Simulation summary

At the DFT (r2SCAN) level, CuAg2Zn3 (space group C2/m) shows an optical dielectric constant (real part, 633 nm) of -17 and an ε″(633 nm) of 15.